First-principles data

Crystal	Theory	Remark	Ledge-diffusion hop rate per path along the step bottom at 25 °C [s⁻¹]	Ledge-diffusion hop rate per path along the step bottom at 100 °C [s⁻¹]	Ledge-diffusion hop rate per path along the step bottom at 250 °C [s⁻¹]	Ledge-diffusion hop rate per path along the step bottom at 400 °C [s⁻¹]
a single Sb adatom at a close-packed step of fcc Co(100)	transition-state theory on r2SCAN+rVV10 with RPBE's prefactor	this method missed its lab check on barriers	3.7e+07	3.3e+08	4.1e+09	1.6e+10